Calculated properties

* Fm-3m LiBr(100) on Fm-3m Mg2Sn(110), fit 2: r2SCAN+rVV10 work of separation (WoS) 0.269 J/m^2, shortest nearest-neighbour distance across the interface 2.69 Å, interfacial dipole energy -0.663 eV
* tetragonal SnO2(100)/monoclinic MgWO4(010) interface, lattice match 2: r2SCAN+rVV10 work of separation (WoS) 0.890 J/m^2, shortest nearest-neighbour distance across the interface 1.98 Å, interfacial dipole energy 1.17 eV
* hexagonal TaSi2(0001)/tetragonal BaSrTi2O6(110) [perovskite (100)] interface: r2SCAN+rVV10 (remark: this method failed a lab check: work of separation) work of separation (WoS) 1.97 J/m^2
* fcc Al(100)/rhombohedral ZrCl2(0001) interface, lattice match 2: r2SCAN+rVV10 (remark: this method failed a lab check: work of separation) work of separation (WoS) 0.269 J/m^2